Within DFT-r2SCAN, Ta3B2S3 [P3m1] is found to have a mass per unit volume of 9.27 g/cc, an energy relative to the most stable decomposition products of 69 meV atom⁻¹, a cohesive energy E_c of 6.64 eV per atom and an electronic density of states at the Fermi level N(E_F) of 0.20 per eV per atom.

Within HISS, CuYS2 [P3m1, No. 156] is found to have a theoretical HISS band gap of 2.80 eV and a theoretical HISS minimum direct gap minus fundamental gap of 0.75 eV.

Sn4O7F [Imm2, No. 44] was studied in DFT-r2SCAN, where its mass per unit volume equals 6.53 g/cc, its energy relative to the most stable decomposition products equals 105 meV atom⁻¹, its cohesive energy E_c equals 4.61 eV per atom and its electronic density of states at the Fermi level N(E_F) equals 0.08 per eV per atom.

GeSi2 [R-3m, No. 166] was studied in DFT-HSE06, where its theoretical direct band gap equals 1.57 eV.

ScYSi2O4N2 [Pbca, No. 61] was studied in DFT-r2SCAN, where its mass per unit volume equals 4.13 g/cc, its energy relative to the most stable decomposition products equals 27 meV atom⁻¹ and its cohesive energy E_c equals 6.69 eV per atom.

CuBiO2 [C2/c, No. 15] was studied in r²SCAN+U, where its formation energy equals -1.01 eV per atom.

Within r²SCAN+rVV10, VWReB6 [R-3m] is found to have a K_0 of 329 GPa.

IrAc4CSeI [P3m1, No. 156] was studied in DFT-r2SCAN, where its shear modulus of elasticity equals 20 GPa and its Young's modulus equals 53 GPa.